Computed values

With r2SCAN+rVV10, we obtain for GeSe₂ [Fdd2] a calculated least direct gap of 1.94 eV. In the lab, GeSe2 (P21/c) shows a band gap of 2.5 eV (crystalline).
Calculations on the (01-12) surface of WSe7F48 [R-3] with r2SCAN+rVV10 yield a surface energy of 0.11 J/m².